Calculated properties

optB88-vdW//rev-vdW-DF2 gives the reaction Al(CH3CH(CH2)CH3)2* + ZrCpCl3* → Al(CH3CH(CH2)CH3)2Cl* + ZrCpCl2* on Al-terminated D023-ZrAl3(110) (remark: this method puts whole depositions too far uphill) a ΔE_rxn (species adsorbed separately) of -0.37 eV.
rev-vdW-DF2 predicts that the reaction SiClOCH(CH3)2* → CH3CH(CH3)O* + SiCl* on Si/Ti-terminated Ti5Si3(0001) (remark: not checked against measurements; the program warned about an electronic state) has a ΔE_rxn (species adsorbed separately) of -0.65 eV.
RPBE//rev-vdW-DF2 gives the reaction AlCl* → Al* + Cl* on Al/Rh-terminated RhAl(110) precovered with 8.9 O per nm² (1.01 nm² cell) (remark: this method puts whole depositions too far uphill; the surface itself rearranges; the layer rearranges into a higher form than its reference, and a lower one may exist; may include a further rebuilding of the surface) a ΔE_rxn (species adsorbed separately) of 0.59 eV.
RPBE//rev-vdW-DF2 gives SiIOC(CH₃)(CHC(CH₃)(O))(ads) → SiOC(CH₃)(CHC(CH₃)(O))(ads) + I(ads) on CoSi₂(110) (Co/Si-terminated) (remark: not checked against measurements) a ΔE_rxn (species adsorbed separately) of -0.18 eV.
RPBE//rev-vdW-DF2 predicts that the elementary step cyclo[CH(SiCl)CHCHCHCH]_ads → cyclo[CH(Si)CHCHCHCH]_ads + Cl_ads at the Si-terminated Mo₅Si₃(110) surface (remark: not checked against measurements) has a ΔE_rxn (species adsorbed separately) of -0.12 eV.
r2SCAN+rVV10//rev-vdW-DF2 predicts that the reaction Mo(N(CH3)2)* + H* → Mo* + HN(CH3)2* on Mo/Si-terminated tetragonal MoSi2(110) (remark: this method puts whole depositions too far uphill) has a ΔE_rxn (species adsorbed separately) of 0.32 eV.
RPBE//rev-vdW-DF2 predicts that the reaction Ni(CH2CHCH)(Cp)* → Ni(Cp)* + CH2CHCH* on Ni/Si-terminated NiSi(010) (axes b < a < c) (remark: this method puts whole depositions too far uphill; an adsorbate's ring lies on the surface, and has nearly left its metal) has a ΔE_rxn (species adsorbed separately) of -0.96 eV.
r2SCAN+rVV10//rev-vdW-DF2 predicts that MeCp–O bond breaking, cyclo[C(CH₃)(O)CHCHCHCH]* → (MeCp)* + O*, on Pt (111) (remark: not checked against measurements) has a ΔE_rxn (species adsorbed separately) of -0.32 eV.